DFT results

monoclinic AlMg3Zn in C2/m, (110) surface plane, 8.4-Å-thick slab / DFT-r2SCAN / electronic density of states near the Fermi level (within about 0.2 eV) 0.436 states/eV per atom
Rh2Pd3, (0001) film, about 11 Å thick ({111} on the underlying cubic axes), with Cu for the outermost Rh / DFT-r2SCAN / electronic density of states near the Fermi level (within about 0.2 eV) 1.026 states/eV per atom
hexagonal AsHfPd in P-62m, (10-10) surface plane, 23.0-Å-thick slab / DFT-PBEsol / electronic density of states near the Fermi level (within about 0.2 eV) 0.624 states/eV per atom
monoclinic LaRh9Sc2 in C2/m, (100) surface plane, 4.2-Å-thick slab / WC / electronic density of states near the Fermi level (within about 0.2 eV) 1.383 states/eV per atom
Y3Au2Ag3 in P-62m, (10-10) surface, 19.1 Å film / DFT-r2SCAN / electronic density of states near the Fermi level (within about 0.2 eV) 0.647 states/eV per atom
Ti2TaMo6 in C2/m, (010) surface, 19.8 Å film / DFT-HSE06 / electronic density of states near the Fermi level (within about 0.2 eV) 0.696 states/eV per atom
trigonal GeMgSb2 in P3m1 / WC / electronic density of states near the Fermi level (within about 0.2 eV) 0.433 states/eV per atom / mean Fermi velocity ⟨vF⟩ 3.301 10⁵ m/s
WPt3Ni, (010) film, about 14 Å thick (on the ordered crystal's own axes), with Ir for the outermost Pt / DFT-PBEsol / electronic density of states near the Fermi level (within about 0.2 eV) 0.962 states/eV per atom
AgAuCuSn in P21/m, (100) surface, 10.2 Å film / r²SCAN+SOC (remark: doubtful) / electronic density of states near the Fermi level (within about 0.2 eV) 0.393 states/eV per atom
hexagonal Cu2SnZr in P63/mmc, (10-10) surface plane, 7.4-Å-thick slab / DFT-r2SCAN / electronic density of states near the Fermi level (within about 0.2 eV) 0.458 states/eV per atom
tetragonal P3Y2Zr in I4/mmm, (100) surface plane, 9.7-Å-thick slab / DFT-r2SCAN / electronic density of states near the Fermi level (within about 0.2 eV) 0.253 states/eV per atom
trigonal NbS6Sn2 in P-31m, 2D form, 3 monolayers / rVV10 / electronic density of states near the Fermi level (within about 0.2 eV) 0.238 states/eV per atom
BaPt2In in R-3m, (11-20) surface, 6.9 Å film / DFT-PBEsol / electronic density of states near the Fermi level (within about 0.2 eV) 0.360 states/eV per atom
tetragonal Ge2Ru2Sr in I4/mmm, (101) surface plane, 11.9-Å-thick slab / DFT-PBEsol / electronic density of states near the Fermi level (within about 0.2 eV) 0.606 states/eV per atom
hexagonal HfZr2 in P6/mmm, (10-10) surface plane, 12.9-Å-thick slab / rMS-RPBEl / electronic density of states near the Fermi level (within about 0.2 eV) 1.002 states/eV per atom
hexagonal GaPtSr in P-6m2 / DFT-HSE06 / electronic density of states near the Fermi level (within about 0.2 eV) 0.469 states/eV per atom / mean Fermi velocity ⟨vF⟩ 7.512 10⁵ m/s
tetragonal CoNi2Pd in P4/mmm, (110) surface plane, 9.1-Å-thick slab / PBEsol+SOC / electronic density of states near the Fermi level (within about 0.2 eV) 1.308 states/eV per atom / largest single-site spin moment (m_max) 1.925 μ_B / maximum magnitude of the site-projected orbital moment 0.111 μ_B
Nb4W3, (0001) surface slab, ~13 Å thick ({111} of the parent cubic lattice), outermost W replaced by Mo / mBEEF (remark: doubtful) / electronic density of states near the Fermi level (within about 0.2 eV) 0.767 states/eV per atom
cubic MgPt2Y in Fm-3m, (110) surface plane, 9.4-Å-thick slab / DFT-HSE06 / electronic density of states near the Fermi level (within about 0.2 eV) 0.381 states/eV per atom
L12 Pt3V, (311) surface plane, 5.8-Å-thick slab / DFT-r2SCAN / electronic density of states near the Fermi level (within about 0.2 eV) 0.913 states/eV per atom / spin polarization ratio near the Fermi energy 37.94 % / largest single-site spin moment (m_max) 1.826 μ_B
BCPdY, (100) surface slab, thickness t ≈ 9 Å (ordered-cell indices), Cu substitution at the outermost Pd sites / DFT-HSE06 / electronic density of states near the Fermi level (within about 0.2 eV) 0.242 states/eV per atom
Ge2Pt, (110) surface slab, ca. 11 Å thick / DFT-HSE06 / electronic density of states near the Fermi level (within about 0.2 eV) 0.277 states/eV per atom
orthorhombic Nb2O8TiW in Cmmm, (100) surface plane, 6.8-Å-thick slab / r²SCAN+D3(BJ)-ATM / electronic density of states near the Fermi level (within about 0.2 eV) 0.435 states/eV per atom
rhombohedral C3Nb2TaTi in R3m, (11-20) surface plane, 4.7-Å-thick slab / DFT-PBEsol / electronic density of states near the Fermi level (within about 0.2 eV) 0.670 states/eV per atom